Computed values

According to r2SCAN, a Zn atom (bonded to 3 O; to 4 O without the defect; 2.07 Å from the defect) at an O vacancy (charge 0; the missing O was bonded to 1 Ga and 2 Zn; nearest metals Ga at 1.5 Å, Zn at 1.5 Å, Zn at 2.1 Å, Ga at 3.2 Å and Zn at 3.4 Å) in gallium zinc oxide (amorphous, 1 Ga per 2 Zn) (remark: such values missed their lab check; a learned potential made the glass) has a ⁶⁷Zn NMR quadrupolar coupling parameter C_Q of 26.1 MHz and an electric field gradient asymmetry parameter of 0.73.

At the LAK on r2SCAN geometries level, a Zn atom (bonded to 4 O; 3.88 Å from the defect) at an O vacancy (charge 0; the missing O was bonded to 1 Ga and 2 Zn; nearest metals Ga at 1.5 Å, Zn at 1.5 Å, Zn at 1.8 Å, Ga at 3.1 Å and Zn at 3.2 Å) in amorphous Ga-Zn oxide (Ga:Zn = 1:5) (remark: such values missed their lab check; a learned potential made the glass) shows a ⁶⁷Zn NMR quadrupolar coupling parameter C_Q of 25.6 MHz.

At the r2SCAN level, a Zn atom (bonded to 4 O; 3.71 Å from the defect) at an O vacancy (charge +2; the missing O was bonded to 1 In and 3 Zn; nearest metals Zn at 2.2 Å, Zn at 2.2 Å, In at 2.6 Å, Zn at 2.6 Å and Zn at 3.5 Å) in amorphous In-Zn oxide (In:Zn = 1:3) (remark: such values missed their lab check; a learned potential made the glass) shows a ⁶⁷Zn NMR quadrupolar coupling parameter C_Q of 25.9 MHz and an electric field gradient asymmetry parameter of 0.41.

According to r2SCAN, a Zn atom (bonded to 4 O; 2.73 Å from the defect) at interstitial H (charge -1; as H on metal; nearest metals Zn at 1.7 Å, In at 1.8 Å, Zn at 2.7 Å, Zn at 2.8 Å and Zn at 3.0 Å) in amorphous In-Ga-Zn-O (In:Ga:Zn = 2:1:3) (remark: such values missed their lab check; a learned potential made the glass; usually not the lowest form at this charge; includes a lasting rearrangement of the glass) has a ⁶⁷Zn NMR quadrupolar coupling parameter C_Q of 27.9 MHz and an electric field gradient asymmetry parameter of 0.32.

At the LAK on r2SCAN geometries level, a Zn atom (bonded to 5 O at 1.93 to 2.24 Å) in indium zinc oxide (amorphous, 2 In per 1 Zn) (defect-free, melt-quenched sample 7) (remark: such values missed their lab check; a learned potential made the glass) shows a ⁶⁷Zn NMR quadrupolar coupling parameter C_Q of -22.1 MHz.

According to HSE06 on r2SCAN geometries, a Zn atom (bonded to 4 O; 4.00 Å from the defect) at an O vacancy holding two H (charge +2; as one H on metal and a hydroxyl; the missing O was bonded to 2 In and 2 Zn; nearest metals Zn at 1.9 Å, In at 2.2 Å, In at 2.5 Å, Zn at 2.6 Å and Ga at 3.3 Å) in amorphous In-Ga-Zn-O (In:Ga:Zn = 1:1:2) (remark: such values missed their lab check; a learned potential made the glass) has a ⁶⁷Zn NMR quadrupolar coupling parameter C_Q of 45.6 MHz.

According to HSE06 on r2SCAN geometries, a Zn atom (neighbours O at 1.85, 1.97, 2.05 and 2.29 Å; nearest metal Zn at 2.67 Å; 2.03 Å from the defect) at an O vacancy (charge +2; the missing O was bonded to 4 Zn; nearest metals Zn at 1.9 Å, Zn at 2.0 Å, Zn at 2.1 Å, Zn at 2.9 Å and Zn at 3.3 Å) in amorphous In-Zn oxide (In:Zn = 1:5) (remark: such values missed their lab check; a learned potential made the glass; the sign means little, as η is near 1) has a ⁶⁷Zn NMR quadrupolar coupling parameter C_Q of -40.3 MHz and an electric field gradient asymmetry parameter of 0.97.

According to HSE06 on r2SCAN geometries, a Zn atom (bonded to 4 O; 3.96 Å from the defect) at an O vacancy (charge 0; the missing O was bonded to 2 Ga and 2 Zn; nearest metals Ga at 1.2 Å, Ga at 1.6 Å, Zn at 2.4 Å, Zn at 2.4 Å and Zn at 3.4 Å) in gallium zinc oxide (amorphous, 1 Ga per 1 Zn) (remark: such values missed their lab check; a learned potential made the glass) has a ⁶⁷Zn NMR quadrupolar coupling parameter C_Q of 29.4 MHz.

At the LAK on r2SCAN geometries level, a Zn atom (bonded to 4 O at 1.94 to 2.12 Å) in amorphous In-Ga-Zn-O (In:Ga:Zn = 5:1:6) (defect-free, melt-quenched sample 6) (remark: such values missed their lab check; a learned potential made the glass) shows a ⁶⁷Zn NMR quadrupolar coupling parameter C_Q of 19.4 MHz.

At the HSE06 on r2SCAN geometries level, a Zn atom (bonded to 3 O; to 4 O without the defect; 2.19 Å from the defect) at an O vacancy holding one H (charge -1; as H on metal; the missing O was bonded to 5 Zn; nearest metals Zn at 1.8 Å, Zn at 1.9 Å, Zn at 2.1 Å, Zn at 2.2 Å and Zn at 2.3 Å) in indium zinc oxide (amorphous, 1 In per 2 Zn) (remark: such values missed their lab check; a learned potential made the glass; it may ionize in a larger cell; metals trap two of the electrons, and in HSE06 such forms are almost never as stable as charge +1) shows a ⁶⁷Zn NMR quadrupolar coupling parameter C_Q of 39.9 MHz.

At the HSE06 on r2SCAN geometries level, a Zn atom (bonded to 4 O; 3.73 Å from the defect) (the lower in coupling of 2 such) at an O vacancy (charge 0; the missing O was bonded to 1 In, 1 Ga and 2 Zn; nearest metals Zn at 1.6 Å, Zn at 1.7 Å, In at 2.2 Å, Ga at 2.4 Å and Zn at 2.8 Å) in amorphous In-Ga-Zn-O (In:Ga:Zn = 1:3:6) (remark: such values missed their lab check; a learned potential made the glass) shows a ⁶⁷Zn NMR quadrupolar coupling parameter C_Q of 20.4 MHz.

At the r2SCAN level, a Zn atom (bonded to 4 O; 3.34 Å from the defect) at interstitial H (charge +1; as a hydroxyl; nearest metals Ga at 2.4 Å, Zn at 2.5 Å, Ga at 2.5 Å, Ga at 2.6 Å and Zn at 3.3 Å) in gallium zinc oxide (amorphous, 2 Ga per 1 Zn) (remark: such values missed their lab check; a learned potential made the glass; the sign means little, as η is near 1) shows a ⁶⁷Zn NMR quadrupolar coupling parameter C_Q of -19.1 MHz and an electric field gradient asymmetry parameter of 0.94.

At the r2SCAN level, a Zn atom (bonded to 4 O; to 5 O without the defect; 3.27 Å from the defect) at an O vacancy with one H 2.6 Å away (charge -1; as H on metal; the missing O was bonded to 2 In and 1 Zn; the metals nearest to the vacant site are In at 1.5 Å, In at 1.9 Å, Zn at 3.3 Å, Zn at 3.4 Å and Zn at 3.5 Å) in low-density a-InGaZnO4 (ρ = 5.53 g/cm³) (remark: such values missed their lab check; a learned potential made the glass; the structure isn't a minimum in HSE06; metals trap two of the electrons, and in HSE06 such forms are almost never as stable as charge +1; the sign means little, as η is near 1) shows a ⁶⁷Zn NMR quadrupolar coupling parameter C_Q of -30.1 MHz and an electric field gradient asymmetry parameter of 0.96.

At the r2SCAN with semicore states level, a Zn atom (bonded to 4 O at 1.87 to 2.08 Å) in amorphous In-Zn oxide (In:Zn = 1:1) (defect-free, quenched sample 5) (remark: such values missed their lab check; a learned potential made the glass) shows a ⁶⁷Zn NMR quadrupolar coupling parameter C_Q of -31.5 MHz.